Relaxed structures from a DFT study of interstitial O near the interface of amorphous SiO2 on amorphous InGaZnO4

They can include metastable forms and reference structures, such as a clean host or a free molecule. Learned potentials proposed many of the starting structures, and made any amorphous part.

A periodic cell (Ga20In20O151Si35Zn20, charge +2), relaxed in r2SCAN:
246
Lattice="11 0 0 0 11 0 0 0 26.3236" pbc="T T T"
O 6.858 4.552 0.022
Si 9.274 10.134 0.131
O 7.58 10.012 0.224
O 6.662 1.922 0.423
O 4.571 10.327 0.376
O 9.727 0.587 0.54
O 1.532 7.501 0.547
O 4.592 3.806 0.56
Zn 0.456 5.814 0.574
Zn 8.777 2.184 0.663
O 2.031 2.594 0.711
Ga 6.24 0.192 0.765
O 1.855 10.446 0.786
In 5.422 5.829 0.927
O 9.569 6.012 1.098
O 6.752 7.436 1.194
O 9.962 9.064 1.178
Ga 0.808 8.867 1.846
Zn 2.953 3.986 1.888
In 1.694 1.11 2.132
In 8.706 7.581 2.063
O 9.061 3.199 2.275
O 1.031 4.855 2.272
Zn 4.428 9.562 2.42
O 6.051 10.962 2.56
O 4.279 5.513 2.662
O 2.431 8.584 2.847
Ga 10.63 3.782 2.956
O 3.356 0.056 3.157
O 6.016 3.05 3.155
O 10.737 7.633 3.196
O 0.58 10.454 3.152
O 3.13 2.66 3.309
O 0.527 2.255 3.561
Zn 7.831 2.634 3.608
Zn 3.473 7.097 3.551
In 4.89 1.396 3.749
Ga 5.531 4.681 3.799
O 8.077 8.664 3.835
Zn 0.68 6.086 3.923
O 4.943 8.364 3.908
O 7.043 5.781 3.995
Ga 2.14 10.012 4.137
Zn 7.216 10.413 4.052
O 8.463 0.898 4.365
O 10.188 4.753 4.554
Zn 6.564 7.562 4.589
In 10.602 0.7 4.678
O 2.343 6.298 4.914
Ga 2.401 2.376 4.982
In 9.882 8.368 4.971
O 5.661 0.005 5.294
O 1.835 0.656 5.381
O 4.791 4.857 5.472
O 7.274 3.271 5.616
In 8.222 5.214 5.645
O 4.263 2.231 5.698
O 2.647 9.122 5.669
Zn 4.735 9.227 5.754
O 10.812 9.953 5.866
O 1.819 3.705 6.142
Zn 10.835 3.834 6.239
Ga 3.097 5.077 6.191
O 0.185 7.12 6.191
O 10.186 1.986 6.317
O 8.578 7.281 6.327
In 8.028 1.408 6.436
Ga 1.917 7.634 6.494
O 6.031 7.922 6.566
Ga 5.557 3.565 6.666
Ga 4.635 0.809 6.883
O 8.206 10.34 6.935
In 1.958 10.585 7.282
O 9.47 4.907 7.368
O 3.128 6.501 7.386
Ga 7.557 8.656 7.456
O 4.267 10.11 7.515
O 6.075 1.756 7.573
O 6.612 4.995 7.579
Ga 10.108 6.758 7.67
Zn 10.011 10.026 7.667
O 4.024 4.017 7.871
Zn 5.274 6.634 7.883
O 3.026 1.265 7.995
O 1.644 8.671 8.214
Zn 10.444 1.824 8.314
O 8.511 2.312 8.361
Ga 2.569 2.954 8.463
O 9.399 8.308 8.535
O 0.319 0.111 8.587
Ga 7.968 4.119 8.584
O 0.729 3.263 8.771
O 0.433 6.152 8.87
O 6.907 9.041 9.165
Ga 6.714 1.491 9.31
In 2.346 6.97 9.432
O 4.449 7.532 9.456
In 4.808 9.531 9.488
Ga 10.864 4.625 9.713
O 6.619 3.307 9.845
Zn 4.899 4.222 9.789
O 8.998 4.779 10.007
Zn 1.011 9.586 10.031
O 5.308 0.447 10.198
O 3.306 2.926 10.243
In 8.623 8.952 10.444
O 7.921 0.791 10.532
O 3.515 5.523 10.571
O 6.367 5.984 10.637
O 2.898 10.029 10.684
In 3.32 1.009 10.999
O 10.364 10.15 11.004
O 1.416 7.925 11.165
O 9.962 2.503 11.334
Ga 8.013 5.737 11.349
O 0.655 4.866 11.36
Ga 4.837 6.653 11.352
Ga 10.739 0.856 11.503
Zn 2.491 4.154 11.515
In 7.91 2.686 11.586
O 9.172 7.15 11.626
Zn 6.701 10.871 11.656
O 1.411 1.442 11.939
O 4.658 8.325 12.143
O 7.309 9.09 12.103
O 6.002 2.267 12.353
In 0.25 6.736 12.455
Zn 10.784 3.686 12.676
O 7.764 4.466 12.668
In 2.682 8.849 12.769
O 9.283 0.565 13.145
O 3.78 1.073 13.091
O 4.603 5.554 13.085
Zn 8.552 8.186 13.349
O 2.231 6.747 13.449
O 2.499 4.042 13.456
O 6.043 10.895 13.493
Si 5.331 1.373 13.563
Ga 5.743 9.003 13.551
O 10.292 5.297 13.669
O 1.233 10.094 13.772
O 8.628 1.635 13.944
In 6.048 4.139 13.909
Si 3.165 5.494 13.931
O 10.433 8.136 13.877
O 9.359 10.366 13.859
In 2.092 1.91 14.019
O 0.064 2.462 14.161
O 6.945 7.859 14.433
Si 10.854 9.597 14.409
O 4.107 9.146 14.562
O 5.412 2.373 14.8
Si 9.757 2.306 15.075
Si 9.803 5.24 15.215
O 9.13 3.742 15.438
O 6.326 5.387 15.435
O 3.451 5.521 15.51
O 8.745 6.409 15.554
Si 7.142 6.718 15.641
O 2.248 1.99 15.996
O 10.534 9.774 15.978
O 0.108 5.383 16.137
Si 4.148 9.657 16.131
O 9.946 1.303 16.287
O 5.49 10.56 16.26
O 2.826 10.487 16.516
O 8.009 10.645 16.721
Si 9.605 10.801 16.848
Si 3.669 5.036 17.05
O 6.732 7.385 17.049
O 4.495 3.663 17.058
Si 2.56 0.966 17.179
O 4.309 8.433 17.152
Si 6.575 0.115 17.329
O 6.4 1.723 17.466
O 2.179 4.89 17.692
Si 0.637 5.381 17.66
Si 5.349 7.446 17.904
Si 5.044 2.471 17.985
O 4.553 6.048 17.959
O 3.873 1.355 18.055
O 1.332 0.919 18.22
O 0.535 6.899 18.238
O 10.062 10.63 18.369
O 10.666 4.417 18.524
O 6.385 10.486 18.807
Si 0.051 0.657 19.143
O 10.15 1.979 19.368
O 5.793 7.998 19.369
O 5.369 3.074 19.455
O 2.549 8 19.597
Si 1.069 7.34 19.693
Si 10.405 3.495 19.826
Si 5.82 9.525 19.964
O 4.274 9.833 20.348
O 3.164 4.166 20.449
O 0.112 8.415 20.439
O 0.505 0.035 20.547
O 1.187 6.004 20.589
Si 4.722 3.845 20.7
O 9.14 4.043 20.699
O 0.72 3.46 20.761
Si 3.288 8.675 20.878
O 5.427 5.286 20.96
Si 1.774 4.607 21.123
O 6.631 9.715 21.344
Si 0.628 9.658 21.365
O 4.03 7.507 21.728
O 2.158 9.361 21.804
O 4.876 2.959 22.044
Si 5.063 6.341 22.127
Si 8.786 3.939 22.271
O 7.477 3.035 22.523
O 6.461 7.016 22.535
O 1.936 4.785 22.716
O 10.798 9.813 22.722
Si 6.694 10.357 22.844
O 6.025 0.824 22.916
O 8.903 8.04 22.892
Si 6.054 2.423 23.005
O 10.097 3.39 23.039
O 8.525 5.4 22.973
O 8.284 10.598 23.114
Si 7.879 6.86 23.243
O 4.423 5.512 23.398
Si 9.409 9.494 23.426
Si 2.949 5.049 23.924
O 6.029 9.434 23.986
O 5.736 2.904 24.527
Si 10.524 3.423 24.598
O 0.69 2.321 24.802
O 2.947 3.661 24.778
O 2.424 6.314 24.813
O 7.642 6.889 24.867
O 9.659 9.497 25.021
O 2.826 9.091 25.136
O 2.956 0.922 25.214
O 10.883 4.914 25.2
Si 2.187 2.373 25.421
O 9.105 3.171 25.388
In 8.714 5.265 25.733
In 6.303 8.396 25.679
Si 2.764 7.578 25.765
Si 3.035 10.475 25.979
Si 5.899 3.238 26.091
O 4.326 7.351 26.284

A periodic cell (Ga20In20O151Si35Zn20, charge +1, net moment 1 μB), relaxed in r2SCAN:
246
Lattice="11 0 0 0 11 0 0 0 26.3236" pbc="T T T"
O 6.879 4.532 0.04
Si 9.286 10.11 0.141
O 7.594 9.988 0.221
O 6.674 1.893 0.4
O 4.584 10.303 0.364
O 9.737 0.568 0.537
O 1.547 7.474 0.541
O 4.609 3.781 0.55
Zn 0.47 5.792 0.594
Zn 8.789 2.166 0.656
O 2.043 2.568 0.704
Ga 6.247 0.165 0.759
O 1.865 10.426 0.775
In 5.426 5.805 0.935
O 9.582 5.993 1.109
O 6.768 7.404 1.164
O 9.969 9.039 1.185
Zn 2.948 3.964 1.894
Ga 0.816 8.831 1.863
In 1.698 1.08 2.129
In 8.706 7.558 2.067
O 9.049 3.189 2.263
O 1.03 4.821 2.276
Zn 4.45 9.524 2.439
O 6.061 10.934 2.553
O 4.27 5.481 2.653
O 2.453 8.553 2.839
Ga 10.625 3.746 2.96
O 3.367 0.021 3.14
O 6.013 3.023 3.135
O 0.589 10.415 3.141
O 10.751 7.596 3.189
O 3.115 2.619 3.295
O 0.506 2.206 3.531
Zn 7.828 2.602 3.605
Zn 3.483 7.069 3.574
In 4.891 1.369 3.735
Ga 5.532 4.653 3.793
O 8.074 8.651 3.809
O 4.969 8.316 3.918
O 7.039 5.757 3.963
Zn 0.67 6.046 3.957
Ga 2.148 9.986 4.132
Zn 7.214 10.393 4.07
O 8.459 0.878 4.366
O 10.196 4.702 4.562
Zn 6.602 7.531 4.641
In 10.602 0.671 4.686
O 2.344 6.266 4.915
Ga 2.413 2.347 4.984
In 9.874 8.337 4.956
O 5.642 10.97 5.278
O 1.841 0.623 5.353
O 4.784 4.832 5.458
O 7.27 3.247 5.601
In 8.233 5.175 5.611
O 4.271 2.212 5.668
O 2.652 9.083 5.655
Zn 4.732 9.19 5.764
O 10.81 9.911 5.84
O 1.815 3.681 6.122
Ga 3.098 5.051 6.203
O 0.175 7.076 6.174
O 8.549 7.237 6.236
O 10.183 1.947 6.325
Zn 10.832 3.787 6.299
In 8.043 1.396 6.455
Ga 1.902 7.61 6.502
O 6.029 7.903 6.596
Ga 5.551 3.551 6.663
Ga 4.626 0.79 6.863
O 8.205 10.315 6.91
In 1.972 10.555 7.27
O 9.448 4.894 7.361
O 3.115 6.475 7.391
O 6.066 1.738 7.55
Ga 7.545 8.651 7.48
O 4.257 10.095 7.511
O 6.596 4.99 7.551
Ga 10.087 6.726 7.651
Zn 10.015 9.992 7.659
O 3.017 1.268 7.932
O 3.999 3.989 7.855
Zn 5.276 6.611 7.92
O 1.617 8.636 8.186
Zn 10.408 1.78 8.393
O 8.502 2.322 8.36
Ga 2.522 2.932 8.439
O 0.337 0.1 8.492
O 9.311 8.256 8.47
Ga 7.937 4.113 8.567
O 0.68 3.28 8.708
O 0.396 6.145 8.882
O 6.873 9.067 9.182
Ga 6.603 1.481 9.32
In 2.322 6.962 9.436
O 4.426 7.521 9.462
In 4.767 9.537 9.513
Ga 10.832 4.609 9.722
O 6.55 3.317 9.793
Zn 4.809 4.167 9.812
O 8.959 4.746 10.01
Zn 0.991 9.605 10.034
O 5.223 0.471 10.202
O 3.195 2.911 10.231
In 8.594 8.973 10.44
O 7.847 0.811 10.504
O 3.482 5.496 10.587
O 6.363 6.006 10.632
O 2.874 10.027 10.613
O 10.291 10.163 10.774
In 3.2 1 11.033
O 1.437 7.917 11.16
Ga 8.002 5.761 11.347
Ga 4.818 6.636 11.347
O 9.922 2.426 11.365
O 0.576 4.85 11.388
In 7.88 2.732 11.505
Zn 2.412 4.136 11.545
O 9.152 7.168 11.599
Zn 6.683 10.937 11.691
Ga 10.568 0.718 11.805
O 1.31 1.397 11.987
O 4.681 8.327 12.128
O 7.339 9.174 12.166
O 5.905 2.377 12.296
In 0.235 6.77 12.449
Zn 10.588 3.709 12.691
O 7.793 4.483 12.663
In 2.728 8.778 12.815
O 3.693 1.197 13.079
O 4.595 5.558 13.084
Zn 8.61 8.262 13.352
O 5.875 10.94 13.435
O 10.062 10.963 13.398
Si 5.249 1.461 13.509
O 8.129 1.541 13.471
O 2.47 4.039 13.481
O 2.223 6.727 13.453
Ga 5.778 9.028 13.536
O 10.281 5.381 13.722
O 10.473 8.342 13.703
In 6.062 4.178 13.903
Si 3.156 5.474 13.932
O 1.498 10.053 13.857
In 1.921 1.861 14.005
O 10.874 2.548 14.221
Si 10.923 9.846 14.179
O 7.009 7.918 14.43
O 4.203 9.07 14.615
O 8.252 1.743 14.768
O 5.392 2.421 14.774
Si 9.726 2.471 15.332
Si 9.889 5.398 15.294
O 6.463 5.436 15.403
O 3.496 5.547 15.506
O 8.843 6.584 15.624
Si 7.22 6.795 15.642
O 9.234 3.954 15.708
O 10.472 9.967 15.746
O 2.197 2.006 15.976
O 0.244 5.556 16.145
Si 4.219 9.675 16.14
O 5.569 10.573 16.266
O 10.021 1.458 16.521
O 2.904 10.534 16.485
O 8.082 10.696 16.78
Si 9.68 10.875 16.817
O 4.574 3.721 17.04
Si 3.73 5.081 17.043
O 6.758 7.45 17.042
Si 2.605 0.999 17.146
O 4.338 8.508 17.238
Si 6.634 0.151 17.339
O 6.463 1.762 17.465
O 2.256 4.933 17.72
Si 0.716 5.426 17.677
Si 5.394 7.496 17.918
O 3.928 1.416 17.995
Si 5.105 2.516 17.957
O 4.611 6.092 17.957
O 1.447 0.927 18.265
O 0.567 6.914 18.314
O 10.219 10.562 18.302
O 10.75 4.399 18.487
O 6.408 10.534 18.825
Si 0.131 0.627 19.119
O 10.211 1.942 19.348
O 5.415 3.106 19.44
O 5.856 8.023 19.391
O 2.581 8.01 19.655
Si 10.466 3.466 19.781
Si 1.107 7.342 19.763
Si 5.865 9.554 19.974
O 4.32 9.847 20.382
O 0.54 0.022 20.549
O 3.206 4.174 20.451
O 0.148 8.403 20.524
O 1.225 5.997 20.645
O 0.768 3.44 20.737
Si 4.766 3.861 20.69
O 9.197 4.012 20.654
Si 3.331 8.698 20.92
O 5.46 5.305 20.965
Si 1.812 4.585 21.131
Si 0.67 9.674 21.404
O 6.684 9.736 21.353
O 4.065 7.525 21.769
O 2.204 9.393 21.847
O 4.925 2.964 22.028
Si 5.094 6.347 22.143
Si 8.833 3.939 22.226
O 7.521 3.042 22.497
O 6.489 7.023 22.557
O 1.968 4.726 22.727
O 10.836 9.847 22.758
O 6.065 0.836 22.924
O 8.574 5.417 22.885
O 8.935 8.057 22.88
Si 6.734 10.368 22.855
Si 6.101 2.435 22.993
O 10.131 3.398 23.024
O 8.32 10.612 23.14
Si 7.928 6.857 23.222
O 4.448 5.499 23.399
Si 9.442 9.501 23.439
Si 2.978 5.022 23.928
O 6.06 9.441 23.989
O 5.782 2.927 24.511
Si 10.543 3.415 24.587
O 0.712 2.315 24.787
O 2.981 3.636 24.784
O 2.439 6.291 24.802
O 7.699 6.861 24.848
O 9.679 9.47 25.034
O 2.838 9.067 25.13
O 2.969 0.898 25.203
O 10.896 4.901 25.205
Si 2.206 2.352 25.418
O 9.123 3.15 25.372
In 6.33 8.365 25.66
In 8.732 5.24 25.752
Si 2.777 7.554 25.76
Si 3.048 10.452 25.975
Si 5.92 3.222 26.087
O 4.343 7.322 26.267

A periodic cell (Ga20In20O151Si35Zn20), relaxed in r2SCAN:
246
Lattice="11 0 0 0 11 0 0 0 26.3236" pbc="T T T"
O 6.863 4.537 0.033
O 7.61 9.961 0.143
Si 9.306 10.084 0.096
O 4.697 10.28 0.138
O 6.684 1.882 0.374
O 9.729 0.555 0.464
O 1.555 7.453 0.527
Zn 8.803 2.149 0.626
O 4.612 3.758 0.577
Zn 0.457 5.774 0.593
Ga 6.264 0.145 0.718
O 2.133 2.476 0.736
O 2.033 10.389 0.813
In 5.407 5.798 0.961
O 9.559 6.007 1.038
O 9.999 9.032 1.149
O 6.667 7.46 1.154
In 8.659 7.573 1.925
Ga 0.943 8.742 1.883
Zn 3.001 3.871 1.974
In 1.89 0.994 2.207
O 9.046 3.241 2.188
O 1.079 4.728 2.192
O 6.087 10.791 2.489
O 4.315 5.408 2.696
Zn 4.64 9.385 2.676
O 2.733 8.463 2.82
Ga 10.696 3.619 2.864
O 10.976 7.493 3.075
O 0.743 10.248 3.149
O 6.021 2.854 3.152
O 0.455 2.024 3.331
O 3.526 10.936 3.296
O 3.153 2.539 3.435
Zn 7.878 2.501 3.503
Zn 3.689 7.008 3.749
O 8.189 8.566 3.683
Ga 5.585 4.519 3.787
O 7.044 5.645 3.904
Zn 0.821 5.921 3.894
Zn 7.428 10.304 3.868
In 5.05 1.213 3.99
Ga 2.272 9.845 4.143
O 8.583 0.835 4.245
O 5.167 8.23 4.238
O 10.382 4.543 4.496
In 10.667 0.614 4.667
In 9.992 8.193 4.791
O 2.442 6.14 4.924
Zn 6.859 7.419 4.873
Ga 2.582 2.222 5.169
O 6.177 10.902 5.27
O 1.787 0.566 5.382
O 4.803 4.601 5.449
In 8.426 4.961 5.381
O 7.325 3.165 5.556
O 2.697 9.013 5.691
O 10.63 9.843 5.772
O 4.288 1.907 5.899
O 8.622 6.976 5.852
Zn 5.062 9.323 5.95
O 0.227 7.002 6.088
O 10.148 1.874 6.31
O 1.895 3.573 6.27
Zn 10.899 3.67 6.322
Ga 3.188 4.99 6.275
In 7.961 1.253 6.359
Ga 1.929 7.534 6.497
Ga 5.671 3.524 6.727
O 6.25 7.954 6.931
In 2.031 10.493 7.239
O 9.485 4.783 7.282
O 3.07 6.407 7.423
O 8.212 10.502 7.449
Ga 10.052 6.627 7.503
O 4.283 10.158 7.55
Ga 4.541 0.982 7.639
O 6.172 1.846 7.589
O 6.64 4.924 7.639
Zn 10.08 9.829 7.642
O 4.04 3.915 7.889
Ga 7.565 8.828 7.874
O 1.606 8.621 8.149
O 2.778 1.275 8.178
Zn 10.399 1.669 8.338
Zn 5.706 6.604 8.342
O 9.262 8.122 8.281
O 8.527 2.236 8.437
Ga 2.429 3.044 8.437
O 0.358 0.004 8.456
Ga 8.003 4.046 8.598
O 0.594 3.252 8.748
O 0.417 6.146 8.758
Ga 6.855 1.49 9.386
In 2.336 6.967 9.374
O 4.408 7.629 9.471
O 6.894 9.096 9.586
O 5.072 0.731 9.657
Ga 10.819 4.679 9.659
In 4.816 9.621 9.683
Zn 4.876 4.101 9.833
O 6.664 3.316 9.912
O 8.988 4.923 9.917
Zn 0.958 9.655 9.962
O 3.169 3.046 10.23
O 6.345 6.108 10.416
O 3.531 5.567 10.569
O 2.905 10.12 10.662
O 7.701 0.713 10.818
O 10.352 10.356 10.838
In 3.18 1.127 10.947
In 8.394 9.673 10.896
O 1.416 8 11.036
Ga 7.981 5.849 11.225
O 0.561 4.983 11.328
Ga 4.842 6.733 11.29
O 9.793 2.539 11.408
Zn 2.392 4.282 11.505
O 9.017 7.302 11.682
Ga 10.62 0.927 11.803
In 7.764 2.639 11.818
O 1.309 1.669 11.915
O 4.844 8.507 12.004
O 5.739 2.548 12.336
In 0.175 6.924 12.335
Zn 10.559 3.866 12.612
O 7.67 4.638 12.587
In 2.796 8.903 12.605
O 7.639 9.496 12.825
O 3.644 1.152 13.027
O 4.623 5.754 13.072
O 2.234 6.897 13.332
O 9.993 0.065 13.39
O 2.502 4.213 13.439
Si 5.15 1.561 13.517
Ga 5.815 9.225 13.496
O 1.476 10.201 13.451
O 5.976 0.16 13.619
Zn 8.575 7.927 13.565
O 10.264 5.524 13.657
O 10.484 8.422 13.701
Zn 7.967 0.164 13.842
In 1.945 2.109 13.926
In 6.006 4.246 13.893
Si 3.16 5.668 13.869
O 8.242 2.08 14
Si 0.008 9.922 14.01
O 10.873 2.697 14.134
O 6.683 7.784 14.385
O 4.134 9.264 14.468
O 5.143 2.553 14.771
Si 9.482 2.542 14.964
Si 9.758 5.452 15.191
O 8.669 6.662 15.425
O 9.082 4.019 15.518
O 6.365 5.342 15.536
O 3.405 5.747 15.468
Si 7.012 6.774 15.625
O 10.933 10.18 15.615
O 2.147 2.167 15.902
Si 4.079 9.792 16.009
O 8.369 10.299 15.975
O 9.709 1.518 16.204
O 0.027 5.651 16.153
O 5.405 10.709 16.24
O 2.779 10.658 16.393
Si 9.847 10.937 16.515
Si 2.516 1.137 17.049
O 4.426 3.88 17.023
Si 3.58 5.232 16.997
O 6.629 7.468 17.035
O 4.209 8.594 17.075
O 7.755 10.539 17.299
Si 6.291 0.304 17.43
O 6.33 1.915 17.39
O 2.102 5.007 17.638
Si 0.552 5.459 17.653
O 3.836 1.528 17.921
Si 4.975 2.675 17.902
Si 5.236 7.619 17.853
O 4.412 6.241 17.96
O 10.205 10.658 18.052
O 1.344 1.113 18.157
O 0.428 6.923 18.344
O 10.634 4.402 18.477
O 5.974 10.831 18.938
Si 0.056 0.671 18.989
O 10.096 1.935 19.32
O 5.669 8.221 19.304
O 5.324 3.194 19.398
O 2.446 8.005 19.718
Si 10.368 3.458 19.766
Si 0.974 7.318 19.795
Si 5.627 9.687 20.015
O 0.515 10.947 20.346
O 3.109 4.167 20.432
O 10.982 8.367 20.527
O 4.107 9.889 20.53
O 0.684 3.411 20.703
Si 4.679 3.908 20.672
O 9.124 4.013 20.67
O 1.108 5.972 20.674
O 5.332 5.371 20.928
Si 3.159 8.687 21.012
Si 1.718 4.556 21.131
Si 0.507 9.682 21.331
O 6.557 9.812 21.323
O 3.953 7.539 21.833
O 1.988 9.344 21.908
O 4.896 3.01 22
Si 5.004 6.364 22.157
Si 8.787 3.935 22.251
O 7.484 3.021 22.514
O 6.424 7.008 22.531
O 10.598 10.013 22.595
O 1.91 4.663 22.724
O 5.935 0.856 22.937
O 8.51 5.412 22.919
O 8.853 8.067 22.856
Si 6.579 10.375 22.859
Si 6.038 2.454 22.998
O 10.109 3.402 23.015
Si 7.852 6.867 23.23
O 8.145 10.599 23.223
O 4.383 5.476 23.389
Si 9.324 9.527 23.415
Si 2.914 4.997 23.928
O 5.886 9.383 23.908
O 5.737 2.952 24.513
Si 10.529 3.414 24.585
O 2.363 6.292 24.749
O 0.694 2.321 24.831
O 2.945 3.632 24.807
O 7.621 6.892 24.849
O 9.717 9.467 24.973
O 2.943 0.871 25.142
O 2.822 9.043 25.09
O 10.874 4.904 25.183
O 9.095 3.152 25.34
Si 2.203 2.319 25.444
In 8.697 5.242 25.697
Si 2.754 7.533 25.72
In 6.184 8.417 25.652
Si 3.115 10.43 25.921
Si 5.913 3.217 26.097
O 4.311 7.251 26.197

A periodic cell (Ga20In20O151Si35Zn20, charge -1, net moment 1 μB), relaxed in r2SCAN:
246
Lattice="11 0 0 0 11 0 0 0 26.3236" pbc="T T T"
Si 9.326 10.089 0.11
O 4.758 10.302 0.073
O 7.634 9.977 0.174
O 6.73 1.898 0.393
O 9.767 0.561 0.451
O 1.563 7.478 0.52
Zn 8.842 2.155 0.641
O 4.653 3.757 0.565
Zn 0.472 5.784 0.601
Ga 6.29 0.165 0.735
O 2.175 2.513 0.733
O 2.1 10.443 0.805
In 5.425 5.796 0.946
O 9.57 6.019 1.014
O 6.686 7.453 1.148
O 10.013 9.037 1.164
In 8.67 7.569 1.934
Ga 0.929 8.728 1.913
Zn 2.999 3.892 1.996
In 1.896 1.014 2.204
O 9.03 3.258 2.198
O 1.068 4.741 2.205
O 6.072 10.798 2.493
O 4.31 5.407 2.679
Zn 4.629 9.395 2.711
O 2.7 8.469 2.832
Ga 10.681 3.633 2.877
O 10.943 7.486 3.087
O 0.738 10.262 3.131
O 6 2.855 3.156
O 0.427 2.021 3.301
O 3.515 10.939 3.31
O 3.133 2.544 3.444
Zn 7.859 2.511 3.511
Zn 3.66 7.003 3.74
O 8.171 8.572 3.679
Ga 5.571 4.522 3.796
O 7.032 5.644 3.903
Zn 0.79 5.924 3.933
Zn 7.402 10.305 3.897
In 5.036 1.217 4.011
O 5.138 8.217 4.226
Ga 2.246 9.865 4.16
O 8.559 0.842 4.251
O 10.358 4.55 4.506
In 10.652 0.627 4.665
In 9.963 8.202 4.806
O 2.427 6.144 4.925
Zn 6.827 7.417 4.873
Ga 2.577 2.231 5.188
O 6.125 10.876 5.269
O 1.777 0.573 5.379
In 8.4 4.971 5.408
O 4.784 4.611 5.453
O 7.298 3.174 5.557
O 2.683 9.013 5.697
O 10.661 9.844 5.756
O 4.28 1.92 5.914
O 8.593 6.992 5.854
Zn 5.001 9.308 5.968
O 0.203 7.005 6.095
O 10.141 1.892 6.3
O 1.88 3.59 6.258
Ga 3.171 5.006 6.287
In 7.964 1.289 6.378
Zn 10.891 3.689 6.356
Ga 1.898 7.551 6.524
Ga 5.636 3.529 6.749
O 6.211 7.929 6.889
O 9.47 4.803 7.286
In 2.023 10.503 7.254
O 8.225 10.476 7.336
O 3.015 6.409 7.441
Ga 10.037 6.639 7.529
O 6.152 1.839 7.598
O 6.626 4.935 7.641
Zn 10.084 9.835 7.632
O 4.242 10.153 7.574
Ga 4.524 0.966 7.672
Ga 7.531 8.834 7.794
O 4.021 3.934 7.897
O 2.758 1.3 8.17
O 1.568 8.632 8.163
O 9.229 8.144 8.27
O 0.343 0.027 8.435
Zn 10.384 1.685 8.351
O 8.509 2.246 8.417
Zn 5.703 6.626 8.393
Ga 2.416 3.064 8.456
Ga 7.971 4.048 8.62
O 0.573 3.283 8.721
O 0.388 6.17 8.783
Ga 6.809 1.496 9.403
In 2.318 6.984 9.413
O 4.384 7.636 9.469
O 6.852 9.122 9.488
O 5.034 0.726 9.671
Ga 10.787 4.692 9.67
In 4.79 9.609 9.799
O 6.633 3.318 9.908
Zn 4.855 4.128 9.881
O 8.956 4.923 9.922
Zn 0.963 9.651 9.989
O 3.139 3.054 10.241
O 6.302 6.111 10.463
O 3.503 5.571 10.577
O 2.851 10.133 10.706
O 7.708 0.705 10.776
In 8.404 9.63 10.769
O 10.334 10.347 10.781
In 3.129 1.136 10.957
O 1.41 8.007 11.088
O 0.551 4.965 11.322
Ga 7.951 5.841 11.271
O 9.763 2.52 11.394
Ga 4.798 6.731 11.368
Zn 2.38 4.285 11.537
O 9.047 7.256 11.656
Ga 10.568 0.895 11.799
In 7.735 2.604 11.844
O 1.261 1.607 11.927
O 4.719 8.492 12.049
O 5.677 2.554 12.309
In 0.134 6.911 12.343
O 7.456 9.34 12.525
Zn 10.566 3.826 12.607
O 7.639 4.593 12.593
In 2.729 8.936 12.758
O 3.572 1.141 13.029
O 4.527 5.642 13.054
O 9.918 0.017 13.338
O 5.908 0.136 13.449
O 2.187 6.873 13.391
Si 5.101 1.528 13.476
O 2.398 4.171 13.47
Zn 8.497 7.994 13.561
Ga 5.867 9.139 13.597
O 10.28 5.47 13.651
O 10.433 8.385 13.701
O 1.38 10.177 13.744
Zn 7.889 0.122 13.78
In 5.954 4.201 13.891
Si 3.091 5.614 13.889
In 1.886 2.03 13.973
O 8.207 2.045 14.008
O 6.524 7.338 14.049
O 10.837 2.628 14.114
Si 10.835 9.892 14.125
O 4.167 9.234 14.55
O 5.107 2.485 14.757
O 7.616 9.503 14.764
Si 9.453 2.51 14.965
Si 9.737 5.439 15.171
O 8.614 6.613 15.364
O 9.096 3.997 15.513
O 3.411 5.679 15.475
Si 6.945 6.645 15.464
O 6.381 5.173 15.597
O 10.404 10.066 15.693
O 2.123 2.155 15.956
Si 4.111 9.801 16.081
O 9.721 1.54 16.229
O 10.993 5.692 16.152
O 5.45 10.683 16.308
O 2.79 10.662 16.416
Si 9.566 10.999 16.708
O 6.529 7.498 16.785
O 7.972 10.779 16.827
Si 3.59 5.182 17.006
Si 2.527 1.126 17.097
O 4.408 3.816 17.072
O 4.166 8.614 17.172
Si 6.53 0.272 17.341
O 6.378 1.886 17.4
O 2.096 5.018 17.639
Si 0.557 5.514 17.636
Si 5.256 7.593 17.78
Si 5.014 2.607 17.917
O 4.448 6.208 17.93
O 3.856 1.484 17.969
O 1.373 1.081 18.231
O 10.154 10.722 18.186
O 0.487 6.988 18.32
O 10.621 4.503 18.499
O 6.32 10.711 18.85
Si 0.056 0.731 19.057
O 5.825 8.136 19.218
O 10.119 2.028 19.334
O 5.375 3.143 19.413
O 2.55 8.049 19.646
Si 10.382 3.547 19.777
Si 1.078 7.378 19.753
Si 5.828 9.619 19.91
O 3.155 4.145 20.429
O 4.293 9.886 20.372
O 0.468 0.06 20.464
O 0.117 8.436 20.512
O 1.226 6.037 20.639
O 0.704 3.494 20.703
Si 4.726 3.881 20.667
O 9.148 4.092 20.705
O 5.373 5.348 20.913
Si 3.301 8.745 20.906
Si 1.778 4.604 21.11
O 6.684 9.732 21.276
Si 0.629 9.735 21.35
O 4.054 7.583 21.758
O 2.166 9.469 21.801
O 4.936 2.999 22.011
Si 5.062 6.378 22.114
Si 8.828 3.953 22.282
O 7.525 3.038 22.528
O 6.499 6.987 22.485
O 1.953 4.715 22.706
O 10.795 9.903 22.702
Si 6.715 10.35 22.788
O 6.05 0.826 22.853
O 8.934 8.046 22.853
Si 6.09 2.425 22.982
O 10.152 3.399 23.026
O 8.558 5.407 23.015
O 8.293 10.599 23.113
Si 7.896 6.884 23.244
O 4.42 5.528 23.367
Si 9.428 9.5 23.412
Si 2.953 5.047 23.913
O 6.05 9.375 23.871
O 5.765 2.875 24.509
Si 10.577 3.425 24.595
O 2.397 6.339 24.734
O 0.75 2.341 24.829
O 2.985 3.683 24.797
O 7.64 6.934 24.854
O 9.713 9.451 24.992
O 3.005 0.918 25.127
O 2.85 9.078 25.086
O 10.919 4.92 25.179
Si 2.259 2.361 25.441
O 9.149 3.159 25.357
In 8.725 5.258 25.662
Si 2.773 7.57 25.723
In 6.21 8.448 25.659
Si 3.163 10.472 25.905
Si 5.949 3.212 26.08
O 4.326 7.281 26.21
O 6.88 4.553 26.289
